{"formula": "rhombohedral GaF3", "xc": "r2SCAN shifted to the HSE06 gap", "refractive index extrapolated to infinite wavelength": 1.46, "high-frequency dielectric constant": 2.12, "n at 589 nm": 1.46, "Δn(λ → ∞)": 0.000, "Δn at 589 nm": 0.001, "νd": 100, "measured": "refractive index = 1.457 (at 589 nm, only one index listed)"}
{"formula": "AgPd(SO4)2", "sg": "P-1", "xc": "r2SCAN", "elastic stiffness C24 [GPa]": -1.9, "elastic stiffness C25 [GPa]": 5.2, "elastic stiffness C26 [GPa]": -0.8, "elastic stiffness C34 [GPa]": 5.8, "elastic stiffness C35 [GPa]": 3.1, "elastic stiffness C36 [GPa]": 0.5}